Calculated properties

| Formula | Space group | Case | Method | Remark | Result |
|---|---|---|---|---|---|
| W2MoS3Se3 | - | sheet, +3.6% uniaxial strain in its plane, at right angles to a shortest lattice vector, other dimensions held | r2SCAN meta-GGA | - | elastic strain energy 15.21 meV atom⁻¹; in-plane uniaxial stress (+ tensile, − compressive) 4.355 N/m |
| K2OsBr6 | Fm-3m | -2% uniaxial strain along [001] | PET-OMat-S (machine-learned potential) | - | elastic strain energy 0.398 meV atom⁻¹; uniaxial stress (tension positive) -0.189 GPa |
| GeSiO4 | P2/c | +2% biaxial strain in the (001) plane | DFT (PBE) | - | elastic strain energy 9.331 meV atom⁻¹; mean biaxial stress (tension positive) 8.670 GPa |
| trigonal TlIn₂P₃ (thallium indium phosphide) | P3m1 | uniaxially strained by +1.5% along [1-100] | SevenNet-l3i5 (machine-learned potential) | - | elastic strain energy 1.492 meV atom⁻¹; uniaxial stress (tension positive) 1.168 GPa |
| rhombohedral Al₄GaN₅ (aluminum gallium nitride) | R3m | -1.6% (0001) biaxial strain | PET-MAD-S 1.6 (machine-learned potential) | - | elastic strain energy 8.895 meV atom⁻¹; mean biaxial stress (tension positive) -8.499 GPa |
| monoclinic Ga₅Al₃N₈ (gallium aluminum nitride) | Cm | uniaxially strained by -0.75% along [001] | SevenNet-l3i5 (machine-learned potential) | - | elastic strain energy 0.528 meV atom⁻¹; uniaxial stress (tension positive) -1.986 GPa |
| orthorhombic CdHgS₂ (cadmium mercury sulfide) | Pmm2 | -1% (100) biaxial strain | Stillinger-Weber (force field) | - | elastic strain energy 1.895 meV atom⁻¹; mean biaxial stress (tension positive) -1.235 GPa |
| orthorhombic As1 Cr2 P1 | Pmn2₁ | uniaxially strained by +1% along [010] | MACE-MPA-0 (machine-learned potential) | - | elastic strain energy 0.791 meV atom⁻¹; uniaxial stress (tension positive) 1.890 GPa |
| zinc-blende ZnS | F-43m | -1.2% (001) biaxial strain | Stillinger-Weber (force field) | - | elastic strain energy 1.702 meV atom⁻¹; mean biaxial stress (tension positive) -1.217 GPa |
| L12 PdAu₃ | - | uniaxially strained by +3% along [001] | EAM (force field) | - | elastic strain energy 2.479 meV atom⁻¹; uniaxial stress (tension positive) 1.660 GPa |
| orthorhombic S6 Se1 Zn7 | Imm2 | -1.5% (001) biaxial strain, out-of-plane dimension fixed | MACE-MPA-0 (machine-learned potential) | - | elastic strain energy 4.467 meV atom⁻¹; mean biaxial stress (tension positive) -2.397 GPa |
| Zr2CS MAX phase | P63/mmc | +2.4% biaxial strain in the (11-20) plane | PET-OMAD-S (machine-learned potential) | - | elastic strain energy 16.63 meV atom⁻¹; mean biaxial stress (tension positive) 7.163 GPa |
| HfSnO4 | Cmmm | +3% biaxial strain in the (001) plane | PET-OMat-S (machine-learned potential) | - | elastic strain energy 20.71 meV atom⁻¹; mean biaxial stress (tension positive) 8.385 GPa |
| monoclinic Ga1 Ge1 Sb3 Sn1 Te8 | Pm | uniaxially strained by -1.2% along [010] | DFT-LDA | doubtful | elastic strain energy 0.715 meV atom⁻¹ |
| orthorhombic TaWMo₂Se₈ (tantalum tungsten molybdenum selenide) | Pmm2 | +2.4% (010) biaxial strain, out-of-plane dimension fixed | PBE+D3(BJ) | - | elastic strain energy 15.06 meV atom⁻¹; mean biaxial stress (tension positive) 4.851 GPa |
| monoclinic lanthanum tantalate | - | uniaxially strained by +0.75% along [100] | PET-OMat-S (machine-learned potential) | - | elastic strain energy 0.341 meV atom⁻¹; uniaxial stress (tension positive) 0.974 GPa |
| orthorhombic Ba₃ZrTi₂O₉ (barium zirconium titanium oxide) | Cmm2 | +1.6% (100) biaxial strain | PET-OMat-S (machine-learned potential) | - | elastic strain energy 5.516 meV atom⁻¹; mean biaxial stress (tension positive) 3.741 GPa |
| α-Ga2O3 | R-3c | -1.5% biaxial strain in the (11-20) plane, other dimensions held | PET-OMat-S (machine-learned potential) | - | elastic strain energy 6.456 meV atom⁻¹; mean biaxial stress (tension positive) -7.096 GPa |
| hexagonal C1 Ca1 F1 K1 O3 | P-6m2 | +1% (0001) biaxial strain | DFT (PBE) | - | elastic strain energy 0.704 meV atom⁻¹; mean biaxial stress (tension positive) 1.054 GPa |
| monoclinic PbPdCo₂O₄ (lead palladium cobalt oxide) | P2/m | uniaxially strained by +0.75% along [010] | PET-OMat-S (machine-learned potential) | - | elastic strain energy 0.432 meV atom⁻¹; uniaxial stress (tension positive) 1.645 GPa |
| SnSSe | - | sheet, +2.4% biaxial strain in its plane | DFT (PBEsol) | - | elastic strain energy 11.43 meV atom⁻¹; avg. in-plane σ2D (tension > 0) 1.839 N/m |
| monoclinic Ge4 Si3 Sn3 | Cm | +3% (11-20) biaxial strain | r2SCAN meta-GGA | - | elastic strain energy 18.52 meV atom⁻¹; mean biaxial stress (tension positive) 3.778 GPa |
| orthorhombic barium orthosilicate | - | +1.5% (010) biaxial strain | rigid-ion Morse (force field) | - | elastic strain energy 3.003 meV atom⁻¹; mean biaxial stress (tension positive) 1.890 GPa |
| Au2PbP2 | Cmcm | +0.75% biaxial strain in the (010) plane | PET-OMat-S (machine-learned potential) | - | elastic strain energy 1.089 meV atom⁻¹; mean biaxial stress (tension positive) 1.071 GPa |
| InAl2GaO6 | R3 | +3% biaxial strain in the (0001) plane | PET-OMAD-S+D3(BJ) (machine-learned potential) | - | elastic strain energy 24.14 meV atom⁻¹; mean biaxial stress (tension positive) 13.11 GPa |
| tetragonal Ca₂ZnN₂ (calcium zinc nitride) | I4/mmm | +2.4% (001) biaxial strain | PET-MAD-S 1.6 (machine-learned potential) | - | elastic strain energy 9.146 meV atom⁻¹; mean biaxial stress (tension positive) 3.614 GPa |
| rhombohedral SnGe (tin germanide) | R-3m | uniaxially strained by +1.5% along [11-20] | PET-MAD-S 1.6 (machine-learned potential) | - | elastic strain energy 1.430 meV atom⁻¹; uniaxial stress (tension positive) 1.056 GPa |
| t-hafnia | - | [100]–[001] shear strain: +3% | SCAN | - | elastic strain energy -0.008 meV atom⁻¹; τ 0.371 GPa |
| orthorhombic Ge1 Hf2 O6 | C222 | +1% (100) biaxial strain | PET-OMat-S (machine-learned potential) | - | elastic strain energy 1.020 meV atom⁻¹; mean biaxial stress (tension positive) 0.761 GPa |
| tetragonal Ge1 Pb1 Si14 | P-42m | uniaxial strain ∥ [001]: +1.6%, transverse dimensions constant | DFT (PBE) | - | elastic strain energy 2.307 meV atom⁻¹; uniaxial stress (tension positive) 2.139 GPa |
| Sr2HfZrO6 | P4/mbm | +2.4% biaxial strain in the (001) plane, other dimensions held | PET-OMAD-S (machine-learned potential) | - | elastic strain energy 15.44 meV atom⁻¹; mean biaxial stress (tension positive) 7.227 GPa |
| trigonal InGaSb₂ (indium gallium antimonide) | P3m1 | +1% (0001) biaxial strain | DFT (PBE) | - | elastic strain energy 1.856 meV atom⁻¹; mean biaxial stress (tension positive) 0.872 GPa |